Simulation summary

reactant complex of the gas-phase abstraction Cu(iPr-amd) + CH3 → Cu(CH3CH(CH2)NC(CH3)NCH(CH3)CH3) + CH4, doublet; iPr-amd: N,N'-diisopropylacetamidinate
functional: ωB97M-V//ωB97X-D3(BJ)
remark: not checked against measurements
enthalpy change from the free reactants at 298 K: -157.4 kJ mol⁻¹

pre-reactive complex for gas-phase ligand exchange between TaI5 and AlH3 to form TaHI4 and AlH2I, spin-zero state
functional: PW6B95-D3(BJ)//ωB97X-D3(BJ)
remark: not checked against measurements
enthalpy change from the free reactants at 298 K: -46.4 kJ mol⁻¹

reactant complex of the gas-phase oxidative addition RhCp(CO) + CH3OH → RhH(CH3O)Cp(CO), spin-zero state
functional: PBE0-D3(BJ)//ωB97X-D3(BJ)
remark: not checked against measurements
enthalpy change from the free reactants at 298 K: -80.5 kJ mol⁻¹

product complex of the gas-phase ligand exchange Cu(hfac)(vtms) + AlH3 → CuH(vtms) + AlH2(hfac), singlet; hfac: hexafluoroacetylacetonate, vtms: vinyltrimethylsilane, SiC5H12
functional: r²SCAN-D4//ωB97X-D3(BJ)
remark: not checked against measurements
enthalpy change from the free reactants at 298 K: -196.5 kJ mol⁻¹

reactant complex of the gas-phase abstraction Rh(MeCp)(chd) + H → Rh(cyclo[C(CH2)CHCHCHCH])(chd) + H2, doublet; chd: 1,3-cyclohexadiene
functional: PBE0-D3(BJ)//ωB97X-D3(BJ)
remark: not checked against measurements
enthalpy change from the free reactants at 298 K: -105.9 kJ mol⁻¹

reactant-side complex (gas-phase insertion, NbCl5 + SiCl2 → Nb(SiCl3)Cl4), spin-zero state
functional: ωB97M-V//ωB97X-D3(BJ)
remark: not checked against measurements
enthalpy change from the free reactants at 298 K: -45.1 kJ mol⁻¹

WO2Cl2···HCHO reactant complex on the gas-phase addition pathway to W(HCOO)(OH)Cl2, spin-zero state
functional: r²SCAN-D4//ωB97X-D3(BJ)
remark: not checked against measurements; strong spin-orbit coupling is left out
enthalpy change from the free reactants at 298 K: -40.2 kJ mol⁻¹

entrance-channel complex of the gas-phase MoOCl4 + H2O2 → MoO(OOH)Cl3 + HCl protolysis, spin-zero state
functional: PBE0-D3(BJ)//ωB97X-D3(BJ)
remark: not checked against measurements
enthalpy change from the free reactants at 298 K: -49.1 kJ mol⁻¹

the product complex of the gas-phase reaction MoF6 + Si(NH2)3 → MoF5 + SiF(NH2)3, doublet; second reactant: a molecular model of a K centre, which is a threefold Si with an unpaired electron; surface modeled: silicon nitride
functional: PW6B95-D3(BJ)//ωB97X-D3(BJ)
remark: not checked against measurements
enthalpy change from the free reactants at 298 K: -448.9 kJ mol⁻¹

product complex for the gas-phase ligand-exchange reaction AlCl3 + Al(C2H5)3 → Al(C2H5)Cl2 + Al(C2H5)2Cl, spin-zero state
functional: r²SCAN-D4//ωB97X-D3(BJ)
remark: not checked against measurements
enthalpy change from the free reactants at 298 K: -166.9 kJ mol⁻¹

the reactant complex of the gas-phase reaction MoCl5 + SiF(OSiH3)3 → MoCl4F + SiCl(OSiH3)3, doublet; second reactant: a molecular model of a fluoride; surface modeled: silica
functional: PBE0-D3(BJ)//ωB97X-D3(BJ)
remark: not checked against measurements
enthalpy change from the free reactants at 298 K: -31.5 kJ mol⁻¹

reactant complex of the gas-phase oxidative addition Ru(Me-amd)2(CO) + H2O → RuH(Me-amd)2(OH)(CO), singlet; Me-amd: N,N'-dimethylacetamidinate
functional: r²SCAN-D4//ωB97X-D3(BJ)
remark: not checked against measurements
enthalpy change from the free reactants at 298 K: -79.1 kJ mol⁻¹